Calculated properties

Ca3Au2As [P-3m1, #164] | r2SCAN | avg. Bader charge (Ca): 1.40 e | avg. Bader charge (Au): -1.23 e | avg. Bader charge (As): -1.74 e
Hf2FeCoPt2Al2 [P-4m2, #115] | r2SCAN | avg. Bader charge (Hf): 1.67 e | avg. Bader charge (Fe): -0.61 e | avg. Bader charge (Co): -0.61 e | avg. Bader charge (Pt): -2.65 e | avg. Bader charge (Al): 1.59 e
Ba2Cd(HPO4)2(H2PO4)2 [P21/c, #14] | r2SCAN | avg. Bader charge (Ba): 1.72 e | avg. Bader charge (Cd): 1.47 e | avg. Bader charge (H): 0.67 e | avg. Bader charge (P): 3.87 e | avg. Bader charge (O): -1.52 e
Mg14CuBi [P-6m2] | r2SCAN | avg. Bader charge (Cu): -2.83 e | avg. Bader charge (Bi): -2.57 e
CuAuAl2Te4 [I-4, #82] | r²SCAN+rVV10 | avg. Bader charge (Cu): 0.23 e | avg. Bader charge (Au): -0.26 e | avg. Bader charge (Al): 1.97 e | avg. Bader charge (Te): -0.98 e
Mg2TiGa [P4/mmm, #123] | r2SCAN | avg. Bader charge (Ga): -2.39 e
K2CeBr2Cl4 [C2/m, #12] | r²SCAN+rVV10 | avg. Bader charge (K): 0.88 e | avg. Bader charge (Ce): 2.13 e | avg. Bader charge (Br): -0.61 e | avg. Bader charge (Cl): -0.67 e
K2FeIrO6 [Fm-3m, #225] | r²SCAN+U | avg. Bader charge (K): 0.85 e | avg. Bader charge (Fe): 1.95 e | avg. Bader charge (Ir): 2.43 e | avg. Bader charge (O): -1.01 e
Sc6PdZn5 [Cmmm, #65] | r2SCAN | avg. Bader charge (Sc): 1.48 e | avg. Bader charge (Pd): -1.99 e | avg. Bader charge (Zn): -1.38 e
Sc12Co6Ge [Im-3, #204] | r2SCAN | avg. Bader charge (Co): -1.89 e | avg. Bader charge (Ge): -2.42 e
La6CoIrIn2 [I4/mmm, #139] | r2SCAN | avg. Bader charge (La): 1.15 e | avg. Bader charge (Co): -1.41 e | avg. Bader charge (Ir): -1.83 e | avg. Bader charge (In): -1.82 e
Ca3Zn9Al2 [Immm, #71] | r2SCAN | avg. Bader charge (Ca): 1.35 e | avg. Bader charge (Zn): -0.58 e | avg. Bader charge (Al): 0.56 e
Ti4WC4N [R-3m, #166] | r2SCAN | avg. Bader charge (Ti): 1.81 e | avg. Bader charge (W): 1.76 e | avg. Bader charge (C): -1.81 e | avg. Bader charge (N): -1.76 e
TlLaCdSe3 [Cmcm] | r²SCAN+rVV10 | avg. Bader charge (Tl): 0.61 e | avg. Bader charge (La): 1.84 e | avg. Bader charge (Cd): 0.63 e | avg. Bader charge (Se): -1.03 e
Sc4Ga2O [I4/mmm, #139] | r2SCAN | avg. Bader charge (Sc): 1.49 e | avg. Bader charge (Ga): -2.22 e | avg. Bader charge (O): -1.53 e
Cs2RuBr5Cl [I4mm, #107] | r²SCAN+rVV10 | avg. Bader charge (Cs): 0.85 e | avg. Bader charge (Ru): 1.18 e | avg. Bader charge (Br): -0.47 e | avg. Bader charge (Cl): -0.51 e